Calculated properties

Compound, System, Method, Interatomic distance R(Ni-Cl) for the bond cleaved during the reaction [Å], Ni-Cl MBO (bond broken on reaction), Interatomic distance R(Si-H) for the bond cleaved during the reaction [Å], Si-H MBO (bond broken on reaction), r(Ni–H) for the bond made in the reaction [Å], Mayer bond order for the nickel–hydrogen bond established in the course of the reaction
gas-phase NiHCl···SiH4 adduct formed prior to ligand exchange to NiH2 and SiH3Cl, in the S = 1 spin state, ωB97X-D3(BJ), 2.14, 0.95, 1.52, 0.77, 1.95, 0.18